First-principles data

Formula	Case	Theory	Remark	7th highest harmonic frequency from the guest-only partial Hessian [cm^-1]	8th highest harmonic frequency from the guest-only partial Hessian [cm^-1]	9th highest harmonic frequency from the guest-only partial Hessian [cm^-1]	10th highest harmonic frequency from the guest-only partial Hessian [cm^-1]	11th highest harmonic frequency from the guest-only partial Hessian [cm^-1]	12th highest harmonic frequency from the guest-only partial Hessian [cm^-1]
amorphous SiO$_{2}$ network	one CH4 molecule, at one cell's bottleneck, in a ring of 8 Si and 8 O atoms, centred 2.02 Å from the nearest atom of the undisturbed glass, closest contact H to O 2.14 Å, at the transition state	r²SCAN+rVV10	a learned potential made the glass	1360	1330	1320	510	420	320